DFT results

| Formula | Symmetry | Case | Method | Remark | Result |
|---|---|---|---|---|---|
| brucite-type H2FeO2 | - | two-dimensional (2D) nanosheet, 5 monolayers | rev-vdW-DF2 | doubtful | cleaving energy 2.5 J/m² |
| PbSnI6 | No. 146 | two-dimensional (2D) nanosheet, 1-layer slab | HSE06@PBE | - | IP 6.7 eV |
| GaSe | - | sheet | LDA | - | EA 4.4 eV |
| Fe2Co21B6 | No. 225 | neutral interstitial boron, 29-atom host supercell | AM05 | - | electronic density of states near the Fermi level (within about 0.4 eV) 0.992 states/eV per atom; spin polarisation of the electronic states near the Fermi level -47.48 %; net μ_spin per cell 27.04 μB; maximum spin magnetic moment on a single atom 2.827 μB |